Simulation summary

tetragonal YScIn2 (P4/mmm) was studied in DFT-r2SCAN, where its field gradient Vzz (Y) equals 0.37 ×10²¹ V/m², its field gradient's asymmetry (Y) equals 0.00, its field gradient Vzz (Sc) equals 1.34 ×10²¹ V/m², its field gradient's asymmetry (Sc) equals 0.00, its quadrupole coupling size (Sc) equals 7.11 MHz and its highest NQR line (Sc) equals 1.52 MHz.